* zinc-blende GeSi (F-43m), Ca on Si's site: HSE06 nearest-neighbor Ca-Ge distance (charge state +1) 2.73 Å, Δr(Ca) from the lattice site, q = +1 1.18 Å, nearest-neighbor Ca-Ge distance (charge state 0) 2.70 Å, Δr(Ca) from the lattice site, q = 0 1.14 Å, nearest-neighbor Ca-Ge distance (charge state -1) 2.72 Å, Δr(Ca) from the lattice site, q = -1 1.12 Å